r²SCAN+rVV10 run on Ba-Sn-Bi compound Ba₂Sn₂Bi (space group Immm) finished: width of the hyperbolic range of photon energy = 0.06 eV, chroma C* = 6, lightness L* = 77, redness a* = -1, yellowness b* = 6, least plasma energy over polarisations = 1.44 eV
r²SCAN+D4 run on Nb3Se4 (space group P63/m) finished: width of the hyperbolic range of photon energy = 0.07 eV, chroma C* = 10, lightness L* = 72, redness a* = -6, yellowness b* = 7, least plasma energy over polarisations = 0.57 eV
r²SCAN+rVV10 run on NdNi2Si2 (space group I4/mmm) finished: width of the hyperbolic range of photon energy = 0.00 eV, chroma C* = 11, lightness L* = 66, redness a* = 10, yellowness b* = -3, least plasma energy over polarisations = 4.56 eV
r²SCAN+rVV10 run on scandium bismuth selenide (Sc₂BiSe) (space group P6₃/mmc) finished: width of the hyperbolic range of photon energy = 0.26 eV, chroma C* = 2, lightness L* = 72, redness a* = -2, yellowness b* = 0.0, least plasma energy over polarisations = 1.53 eV
r²SCAN run on titanium molybdenum silicide (Ti₂Mo₄Si₅) (space group Ibam) finished: width of the hyperbolic range of photon energy = 0.00 eV, chroma C* = 2, lightness L* = 76.5, redness a* = 2, yellowness b* = 1, least plasma energy over polarisations = 1.73 eV
r²SCAN run on gold silicide (Au₄Si) (space group I4̄2m) finished: width of the hyperbolic range of photon energy = 0.00 eV, chroma C* = 4.1, lightness L* = 83, redness a* = -1, yellowness b* = 4, least plasma energy over polarisations = 3.25 eV
r²SCAN run on Fe5CoGa2 (space group P-4m2) finished: width of the hyperbolic range of photon energy = 0.00 eV, chroma C* = 3, lightness L* = 80, redness a* = 0.00, yellowness b* = 3, least plasma energy over polarisations = 6.06 eV
r²SCAN+rVV10 run on thallium tin selenide (TlSn₂Se₃) (space group P3̄m1) finished: width of the hyperbolic range of photon energy = 0.00 eV, chroma C* = 2, lightness L* = 76, redness a* = -1, yellowness b* = -2, least plasma energy over polarisations = 3.63 eV
r²SCAN+rVV10 run on Ba3Rh2In2 (space group Pbcm) finished: width of the hyperbolic range of photon energy = 0.00 eV, chroma C* = 7, lightness L* = 78, redness a* = 0.00, yellowness b* = 7, least plasma energy over polarisations = 1.44 eV
r²SCAN run on vanadium manganese boride (VMnB₃) (space group Cmcm) finished: width of the hyperbolic range of photon energy = 0.00 eV, chroma C* = 3, lightness L* = 78, redness a* = 1, yellowness b* = 3, least plasma energy over polarisations = 2.44 eV
r²SCAN run on Fe4Pt (space group I4/m) finished: width of the hyperbolic range of photon energy = 0.00 eV, chroma C* = 6, lightness L* = 81, redness a* = 0.00, yellowness b* = 6, least plasma energy over polarisations = 5.57 eV
r²SCAN run on Ca-Ni-In compound CaNiIn₄ (space group Cmcm) finished: width of the hyperbolic range of photon energy = 0.00 eV, chroma C* = 2, lightness L* = 84.1, redness a* = 1, yellowness b* = 2, least plasma energy over polarisations = 4.23 eV